DFT results

- orthorhombic ZnSn2O5 [Cmcm], zinc on the tin site: r²SCAN with HSE06 band edges (remark: further charges may be stable) E(2-/-) - E_VBM 1.76 eV, E_CBM - E(2-/-) 0.98 eV